Calculations on Al₄CuIr in R-3m with DFT-r2SCAN yield a density of states within about 0.2 eV of the Fermi energy of 0.328 states/eV per atom. With MS2, we obtain for the (11-20) surface of MoW₆ in R-3 (thickness t = 11.9 Å) a density of states within about 0.2 eV of the Fermi energy of 0.674 states/eV per atom. With DFT-PBE, we obtain for the (110) surface of YCu2Er in Fm-3m (4.8 Å film) a density of states within about 0.2 eV of the Fermi energy of 1.105 states/eV per atom, a spin polarization P close to the Fermi level of 8.47 % and a largest local spin magnetic moment μ_spin of 3.173 μB. Calculations on the (010) surface of ordered PdSi₀.₅Ge₀.₅ in Pmc2₁ (thickness t = 18.5 Å) with DFT-PBE yield a density of states within about 0.2 eV of the Fermi energy of 0.371 states/eV per atom. Calculations on the (010) surface of ordered NbW₀.₅Mo₀.₅ in Cmm2 (thickness t = 4.6 Å) with DFT-PBEsol yield a density of states within about 0.2 eV of the Fermi energy of 1.239 states/eV per atom. With RPBE+U, we obtain for a (010) slab of SnTiO₄ (thickness ≈ 10 Å, indexed as {110} in the underlying tetragonal cell, S substituted for the outermost O) a density of states within about 0.2 eV of the Fermi energy of 0.116 states/eV per atom. With DFT-PBEsol, we obtain for the (110) surface of CoPd2Ni in Pmm2 (8.5 Å film) a density of states within about 0.2 eV of the Fermi energy of 1.190 states/eV per atom, a spin polarization P close to the Fermi level of -71.97 % and a largest local spin magnetic moment μ_spin of 2.029 μB. Calculations on the (100) surface of ReVSi₄ in C2/m (thickness t = 15.3 Å) with DFT-PBE yield a density of states within about 0.2 eV of the Fermi energy of 0.416 states/eV per atom. Calculations on a sheet of 3R-NbSe2 in R3m (1 layer) with DFT (LDA) (remark: doubtful: the k-mesh, or the interpolation on it, may be too coarse) yield a density of states within about 0.2 eV of the Fermi energy of 0.888 states/eV per atom. Calculations on a (001) slab of NiSi (≈11-Å-thick layer) with revPBE yield a density of states within about 0.2 eV of the Fermi energy of 0.391 states/eV per atom. With DFT-PBE, we obtain for the (100) surface of Hf2GeSi3 in C2 (8.8 Å film) a density of states within about 0.2 eV of the Fermi energy of 0.437 states/eV per atom. Calculations on the (100) surface of TiSi2-type TiGe₂ (thickness t = 3.8 Å) with PW91 yield a density of states within about 0.2 eV of the Fermi energy of 0.691 states/eV per atom. Calculations on the (010) surface of MnP-type PtSi (thickness t = 3.6 Å) with RPBE (remark: doubtful) yield a density of states within about 0.2 eV of the Fermi energy of 0.600 states/eV per atom. Calculations on the (11-20) surface of CuSc₂GeN₄ in P-6m2 (thickness t = 8.5 Å) with DFT-PBEsol yield a density of states within about 0.2 eV of the Fermi energy of 0.131 states/eV per atom. Calculations on B1 HfN with RPBE yield a density of states within about 0.2 eV of the Fermi energy of 0.311 states/eV per atom and an average Fermi velocity of 10.67 10⁵ m/s. With DFT-PBEsol, we obtain for the (100) surface of CoVSi in Pnma (thickness t = 11.9 Å) a density of states within about 0.2 eV of the Fermi energy of 0.770 states/eV per atom.